Calculated properties

Q: What does MS-PBEl give for Sr6Sn2O (#164) (remark: doubtful: it includes the strain energy of another functional's geometry)?
A: The formation energy from the elements is -0.93 eV per atom.

Q: What does vdW-DF-cx give for Mg4ZnCdO6 (#5) (remark: doubtful: it includes the strain energy of another functional's geometry)?
A: The formation energy from the elements is -2.40 eV per atom.

Task: estimate the vdW-DF result for Ba2CuAuAs2 (#12) (remark: doubtful: it includes the strain energy of another functional's geometry).
Answer: formation energy from the elements -0.90 eV per atom

Task: estimate the vdW-DF2 result for AlGeTe3 (#36) (remark: doubtful: it includes the strain energy of another functional's geometry).
Answer: formation energy from the elements -0.17 eV per atom